Formula	Symmetry	System	Functional	Remark	Result
bare monoclinic-phase HfO2 (-111) substrate	-	surface O atom (bonded to 2 Hf, and to Co of the adsorbate; 0.1 Å above the adsorbate-free surface's top heavy atom) beside reacted dicobalt hexacarbonyl tert-butylacetylene (rearranged), coverage 0.76 per nm²	r2SCAN on r2SCAN+rVV10 geometries	other products may be lower; less sure, as electrons probably drifted into a level that the hole pulls down	Bader charge of O with the core hole (hole charge included) -0.78 e
beta-Ga2O3	C2/m	interstitial H next to interstitial O, net spin 0 μB at charge +1 and 1 μB at charge 0	HSE06	a lower electronic state was found; one charge is never the lowest (negative U); one vibration describes it poorly; from an extrapolated curve; such values missed their lab check	Huang–Rhys factor in charge state 0, starting from the geometry of charge state +1 130
OH-terminated SiO2(101) (α-cristobalite, single silanols, 4.9 OH nm⁻²)	-	etch step (*O)3SiF + HCl(g) + NH3(g) → (*O)2SiClF + *OH + NH3(g) (HCl breaking the Si-O back bond, with NH3 as the proton's relay), 1.63 nm² cell	rev-vdW-DF2//r2SCAN+rVV10	not checked against measurements; a better way to the gas may need less; the product is barely a minimum	desorption energy E_des of the volatile product 0.55 eV
wurtzite AlN	P63mc	B on Al's site next to Y on Al's site, charge -1, Cs symmetry, atom: the defect's B, with 3 N and 2 Al as neighbours	r2SCAN	-	on-site force constant along the stiffest axis (all other atoms fixed) 26.8 eV/Å²; middle eigenvalue of the on-site force-constant matrix with all other atoms held fixed 20.5 eV/Å²; self-force constant along the softest principal axis with the rest of the lattice frozen 12.4 eV/Å²
gaseous PtO(OH)	-	name: hydroxooxoplatinum	binary-encounter-Bethe (BEB) theory on G0W0 levels//ωB97X-D3(BJ)	not checked against measurements	Maxwell-averaged electron ionisation rate coefficient ⟨σv⟩ at T_e = 2 eV 1.8e-16 m³/s; Maxwell-averaged electron ionisation rate coefficient ⟨σv⟩ at T_e = 3 eV 1.6e-15 m³/s; Maxwell-averaged electron ionisation rate coefficient ⟨σv⟩ at T_e = 5 eV 1.1e-14 m³/s; Maxwell-averaged electron ionisation rate coefficient ⟨σv⟩ at T_e = 10 eV 6.1e-14 m³/s
Sb2Te3 (antimony tritelluride)	-	Te knock-on, tetradymite structure, bonded to 6 Sb, 140-atom cell at 0 K, at r2SCAN+rVV10's lattice, kicked about 3° off [0001], 48° from pointing at a bonded neighbour, on a line that passes 2.4 Å from the Sb atom 2.1 Å ahead, one trajectory after a recoil of 10.9 eV	r2SCAN molecular dynamics	-	recoil atom kinetic energy after 78.72 fs 2.72 eV; recoil atom kinetic energy after 115.95 fs 1.59 eV; recoil atom kinetic energy after 175.71 fs 0.39 eV; recoil atom kinetic energy after 265.71 fs 0.19 eV; recoil atom kinetic energy after 393.21 fs 0.11 eV
ABC-type thermal RhAl ALD on Al/Rh-terminated RhAl(110) (A: Rh(acac)3, B: Al(CH3)2Cl, C: H2)	-	doses: 10 Pa for 2 s then 100 Pa for 10 s then 100 Pa for 10 s, with 5 s purges, acac: acetylacetonate	a mean-field microkinetic model on rev-vdW-DF2 (worse than guessing on published processes)	this model missed its lab check; the model has no sink for the precursor's carbon, so any that stays limits growth; no growth of RhAl, with solid Al2O3 favoured; that may be false, as this functional puts deposition too far uphill; not yet steady	net Al atom uptake per ALD cycle at 200 °C 0.033 atoms/nm²
a shorted capacitor of wurtzite Al0.67Sc0.33N (0001) between Pt(111) electrodes	-	8 cation planes thick, ordered alloy with zigzag chains of the rarer cation, fcc Pt strained to fit the film, abrupt single-domain model, polarized from bottom to top, with one N moved from the film's outermost layer into the electrode at the top interface, one per 55 Å², neutral cell, planes counted from the interface that the polarization points away from	r2SCAN+rVV10	not checked against measurements	out-of-plane polar offset Δz(cation–anion) at cation plane 7 0.48 Å; out-of-plane polar offset Δz(cation–anion) at cation plane 8 0.67 Å
amorphous gallium zinc oxide with an atomic Ga:Zn ratio of 1:2	-	O atom (neighbours Ga at 1.87 Å (which has 4 O), Zn at 1.93 Å (4 O), Zn at 2.00 Å (5 O), Zn at 2.01 Å (4 O)), defect-free, quenched sample 2, 1 eV broadening, energy scale calibrated to ZnO's measured peak	r2SCAN with a full core hole	not checked against measurements; a learned potential made the glass	cross section at the 1st of 2 maxima in the O K-edge NEXAFS spectrum 1.13 Mb; oxygen K-edge photoabsorption cross section at peak 2 of 2 1.11 Mb
HfB2 (hafnium diboride)	#191	vacancy-mediated migration of Mn, on Hf's site, paired with a vacancy of Hf	r2SCAN	-	Bader atomic charge of manganese in the transition-state configuration 0.73 e; local magnetic moment on Mn in the transition state 3.30 Bohr magnetons; transition-state relaxation volume 0.6 Å^3; minimum Mn-B distance at the transition state 2.28 Å; minimum Mn-Hf distance at the transition state 2.60 Å
O-modified TiN(100) (11.2 O nm⁻² added to the bare surface)	-	recoil ejection of O from the surface, kick along the outward normal to the O atom, which has 2 O-Ti bonds to the surface and is outermost, 0.71 nm² cell at 0 K	r2SCAN	not checked against measurements	single-point removal energy of neutral O with no geometry optimization 8.61 eV
reaction Rh(hfac)(CO)2* → Rh(CO)2* + hfac* on Rh(211) precovered with 1.1 hfac per nm²	-	1.78 nm² cell, hfac: hexafluoroacetylacetonate	r2SCAN+rVV10//rev-vdW-DF2	the same calculation in rev-vdW-DF2 missed its lab check on clean surfaces' barriers; DFT didn't follow the whole path; the slab's lower magnetic state isn't used; it binds differently on the clean surface; the clean surface's value is doubtful	difference in gas-referenced transition-state energy between the covered and clean surfaces (covered − clean) 1.59 eV
melt-quenched amorphous InGaZnO4 (quench rate 3 K/ps)	-	O atom (bonded to 1 In, 1 Ga and 2 Zn; 3.72 Å from the defect) at interstitial H (charge -1; as H on metal; nearest metals Ga at 1.8 Å, In at 1.9 Å, Ga at 2.6 Å, In at 2.8 Å and Zn at 3.5 Å)	HSE06 on r2SCAN geometries	such values missed their lab check; a learned potential made the glass; usually not the lowest form at this charge; includes a lasting rearrangement of the glass	¹⁷O QCC (C_Q) 2.73 MHz
wurtzite zinc(II) oxide	-	Sn–Ag complex (SnZn–AgZn), charge +2, spin 1/2, about C1 symmetry, nucleus: Zn with 4 O at 1.96 to 1.98 Å, 3.44 Å from the atom with the most spin	DD-PBE0 on HSE06 geometries	-	quadrupole coupling constant of ⁶⁷Zn 2.88 MHz; integrated spin magnetization in the atom's Voronoi volume 0.003 electrons
MgO	Fm-3m	Al on Mg's site next to B on Mg's site, in its lowest form at each charge	DD-r2SCAN	not checked against measurements	lowest principal value of the elastic dipole tensor for q = +2, E_F = E_VBM (positive = expansive) -4.4 eV; middle principal elastic dipole moment at charge +2, Fermi level at VBM (sign convention: positive expands the crystal) -1.7 eV; largest elastic dipole eigenvalue at charge +2, Fermi energy at the valence-band maximum (positive if the lattice expands) 4.3 eV
amorphous gallium zinc oxide with an atomic Ga:Zn ratio of 1:1	-	O atom (bonded to 2 Ga and 2 Zn; 3.38 Å from the defect) at an O vacancy holding two H (charge +2; as one H on metal and a hydroxyl; the missing O was bonded to 2 Ga and 1 Zn; nearest metals Ga at 1.5 Å, Zn at 2.4 Å, Ga at 2.5 Å, Zn at 3.1 Å and Zn at 3.3 Å)	r2SCAN	not checked against measurements; a learned potential made the glass; without the cell's charged background, about 0.2 eV higher per unit of positive charge; with the core hole its sign may differ	initial-state O 1s core-level shift (CLS) from the mean O binding energy in the defect-free film 0.27 eV; O 1s binding energy shift in the initial-state approximation, relative to the same atom without the defect 0.21 eV
GaAlAs2 (P-4m2) with O on 1.56% of the As sites (3.4×10²⁰ cm⁻³)	-	ordered alloy, periodic array of neutral dopants, at the undoped r2SCAN lattice, site symmetry mm2, no spin-orbit coupling	TASK on r2SCAN geometries	not checked against measurements; another form is close in energy, and other methods may prefer it	atom-projected weight of O at the conduction band edge E_C 0.5 %; energy of the minority-spin conduction band edge relative to the majority-spin edge -0.111 eV
3C-SiC	F-43m	Mg on Si's site, net spin 1 μB at charge -1 and 0 μB at charge -2	DD-r2SCAN	such values missed their lab check	vertical transition energy for radiative electron capture, initial charge state -1 0.73 eV; vertical electron photoionization energy of the defect in charge state -2 1.57 eV; vertical transition energy for radiative hole capture, initial charge state -2 1.03 eV; vertical optical ionization energy, hole to the valence band, initial charge state -1 1.88 eV
amorphous gallium zinc oxide with an atomic Ga:Zn ratio of 5:1	-	Ga atom (bonded to 5 O; 3.40 Å from the defect) at an O vacancy holding two H (charge 0; as two H on metals; the missing O was bonded to 3 Ga; nearest metals Ga at 1.9 Å, Ga at 2.1 Å, Ga at 2.6 Å, Ga at 3.0 Å and Ga at 3.4 Å)	LAK on r2SCAN geometries	such values missed their lab check; a learned potential made the glass	C_Q(⁷¹Ga) -11.4 MHz
β-Si3N4(0001) with 6.0 NH2 and 6.0 NH per nm²	-	reaction N-SiH2(NEt2)* + N2H4 → N-SiH2(NHNH2)* + HNEt2 (co-reactant's ligand exchange; following N-H* + SiH2(NEt2)2 → N-SiH2(NEt2)* + HNEt2; the grafted Si is bonded to one NH of the surface), 1.50 nm² cell	transition-state theory on HSE06-D3(BJ)//r2SCAN+rVV10 with a CCSD(T) cluster correction	r2SCAN+rVV10 missed its lab check on barriers	log_10 r for barrier crossing from the gas phase (r in s⁻¹ per unoccupied site, p = 1 Torr, T = 100 °C) -13.7; log_10 r for barrier crossing from the gas phase (r in s⁻¹ per unoccupied site, p = 1 Torr, T = 200 °C) -10.4; log_10 r for barrier crossing from the gas phase (r in s⁻¹ per unoccupied site, p = 1 Torr, T = 300 °C) -8.3; log_10 r for barrier crossing from the gas phase (r in s⁻¹ per unoccupied site, p = 1 Torr, T = 400 °C) -6.7; log_10 k(100 °C) for barrier crossing by the adsorbed reactant (k in s⁻¹) -8.3; log_10 k(200 °C) for barrier crossing by the adsorbed reactant (k in s⁻¹) -4.0
pristine GaP(110)	-	reaction Ga(C2H5)3(g) → Ga(C2H5)2* + C2H5* (dissociative adsorption; Ga(C2H5)2 goes to the P atom and C2H5 to the Ga atom) at two bonded surface atoms (bare Ga and bare P), 1.25 nm² cell	r2SCAN+rVV10	-	ZPE correction to E_ads (before reaction) 0.00 eV; ZPE correction to the reaction energy, separated reactants to product 0.02 eV
Si0.5Ge0.5(100)-(2×1):Cl with one Cl per dimer atom	-	surface Cl atom (bonded to Si of the adsorbate; 2.3 Å above the adsorbate-free surface's top heavy atom) beside reacted SiH3(NiPr2) (split into C6H16ClNSi (with Cl from the slab, with no bond to the surface) and H (on Ge)), coverage 0.82 per nm²	HSE06 ΔSCF on r2SCAN+rVV10 geometries	its lab check passed, but had no case like this; one random arrangement of the alloy; other products may be lower	binding energy E_b of the chlorine 2p3/2 level with respect to the vacuum level of the surface without adsorbates (calibrated to one measured line) 204.46 eV
the reaction N2H4* → NH2NH* + H* on Mo(321) precovered with 1.2 C6H6 per nm²	-	1.67 nm² cell	optB88-vdW//rev-vdW-DF2	the same calculation in rev-vdW-DF2 missed its lab check on clean surfaces' barriers; any barrier to entering the layer is left out	saddle-point energy with respect to the gaseous reactant -1.17 eV
amorphous indium zinc oxide with an atomic In:Zn ratio of 2:1	-	In atom (with a share of the trapped electrons; neighbours O at 2.07, 2.14 and 2.22 Å; nearest metal Zn at 2.58 Å; 1.84 Å from the defect) at an O vacancy (charge 0; the missing O was bonded to 3 In and 1 Zn; nearest metals Zn at 1.8 Å, In at 1.8 Å, In at 2.5 Å, In at 2.7 Å and Zn at 3.8 Å)	HSE06 on r2SCAN geometries	such values missed their lab check, which had only other elements; a learned potential made the glass; the sign means little, as η is near 1	¹¹⁵In quadrupolar coupling constant C_Q 321 MHz; electric-field-gradient (EFG) asymmetry η 0.97